Ga4C3 [R-3m, No. 166], +1.6% isotropic strain within the (0001) plane
functional: DFT-r2SCAN
calculated band gap: 0.6 eV

Mg2CdO3 [P4/nmm]
functional: DFT-HSE06
calculated band gap: 2.3 eV

In5AlAs2Sb4 [P3m1], +1% biaxial strain in the (0001) plane
functional: B3PW91
calculated band gap: 0.4 eV

HfNb3Ta4Ge4 [Amm2]
functional: DFT-r2SCAN
calculated band gap: 0.0 eV

CN [Pnnm, No. 58], +1% strain along [010], no Poisson relaxation
functional: B3LYP
calculated band gap: 5.7 eV

zinc blende BeTe, +0.5% isotropic strain within the (111) plane
functional: DD-PBE0
calculated band gap: 2.7 eV
measured: unstrained BeTe (zinc blende, F-43m): band gap = 2.8 eV (300 K, indirect, optical reflection)

In3Al3Sb2As4 [P3m1, No. 156], -3% isotropic strain within the (11-20) plane
functional: GLLB-SC
calculated band gap: 0.6 eV

ilmenite NiTiO3, -0.5% axial strain in the [0001] direction
functional: DFT-PBEsol
remark: not the ground state
calculated band gap: 0.8 eV

W3VCN [Imm2], +3% biaxial strain in the (010) plane
functional: optB86b-vdW
calculated band gap: 0.0 eV

W8NbMo [P-1, No. 2], -3% isotropic strain within the (001) plane
functional: HSE12s+SOC
calculated band gap: 0.0 eV

CaBiS2Br [C2/m, No. 12]
functional: GW (G0W0@PBE)
calculated band gap: 3.0 eV

CaScS2 [P4/mmm, No. 123]
functional: DFT-HSE06
calculated band gap: 0.0 eV